Simulation summary

Q: What does RPBE//r²SCAN+rVV10 give for the removal of one surface atom as AlF3(g) on rearranged form of fluorinated α-Al2O3(1-102), with terminal F and bridging F, after adsorbing 6.6 HF per nm² (1.22 nm² supercell) (remark: not checked against measurements; a rebuilt layer, which a real surface needn't reach; an upper bound)?
A: The removal energy at the easiest site found, with any ligands taken from the surface is 1.76 eV.

Task: estimate the RPBE//r²SCAN+rVV10 result for the removal of one surface atom as TiI4(g) on TiN (100) surface, bare before adsorption, with 5.6 × 10¹⁴ I atoms/cm² adsorbed (0.71 nm² supercell) (remark: not checked against measurements; an upper bound).
Answer: removal energy at the easiest site found, with any ligands taken from the surface 3.05 eV

Q: What does HSE06//r²SCAN+rVV10 give for the removal of one surface atom as GeO(g) on initially bare Si0.5Ge0.5(100)-p(2×2) with buckled dimers after adsorption of 19.6 O per nm² (1.23 nm² supercell) (remark: not checked against measurements; a rebuilt layer, which a real surface needn't reach; an upper bound; one random arrangement of the alloy)?
A: The removal energy at the easiest site found, with any ligands taken from the surface is 3.56 eV.

Task: estimate the r²SCAN+rVV10 result for the removal of one surface atom as GaO(g) on GaAs (110) surface, bare before adsorption, with 26.6 × 10¹⁴ O atoms/cm² adsorbed (1.35 nm² supercell) (remark: not checked against measurements; a rebuilt layer, which a real surface needn't reach; an upper bound).
Answer: removal energy at the easiest site found, with any ligands taken from the surface 6.06 eV